A neutral Va_In center in ordered In0.25Ga0.75S (space group No. 156) (32-atom cell, from the pure elements) was studied in rev-vdW-DF2, where its formation energy equals 3.16 eV. Within PET-MAD-S 1.6 (machine-learned potential), a neutral Va_Se center (site 1 of 3) in gamma-indium sesquiselenide (30-atom cell, Se-rich) is found to have a formation energy of 1.83 eV. A neutral Ta-on-P antisite (site 3 of 7) in TaWMo5P7 (space group P3m1) (42-atom cell, from the pure elements) was studied in r2SCAN meta-GGA (remark: doubtful: it includes the strain energy of another functional's geometry), where its formation energy equals 4.17 eV. A neutral Te vacancy in Sn3STe2 (space group P-3m1) (24-atom cell, from the pure elements) was studied in DFT (PBEsol) (remark: doubtful), where its formation energy equals 1.98 eV. Within rev-vdW-DF2, a neutral O vacancy (site 2 of 2) in NiSnO2Cl2 (space group Pmm2) (24-atom cell, from the pure elements) is found to have a formation energy of 3.49 eV. Within PBE+rVV10L, a neutral Li_i center in Al2InAs3 (space group No. 156) (24-atom cell, from the pure elements) (remark: doubtful: it includes the strain energy of another functional's geometry) is found to have a formation energy of 0.25 eV. Within PBE+D2, a neutral Li_i center in ordered In0.25Ga0.75Sb (space group No. 215) (32-atom cell, from the pure elements) (remark: doubtful: it includes the strain energy of another functional's geometry) is found to have a formation energy of -1.10 eV. Within MACE-MPA-0 (machine-learned potential), a neutral S_i center in 1T-titanium disulphide (under +1.5% of biaxial strain in the (0001) plane, 27-atom cell, S-rich) (remark: doubtful: it includes the strain energy of another functional's geometry) is found to have a formation energy of 2.12 eV.